Computed values

Crystal  Functional  Electron MFP at 300 K (r²SCAN, incl. SOC correction if any) [nm]  Intrinsic (phonon-limited) resistivity ρ_e-ph at T = 300 K (r²SCAN plus SOC correction, if any) [micro-ohm cm]
alpha-MoSi2  phonons alone in r2SCAN, at 300 K  42.1  14.59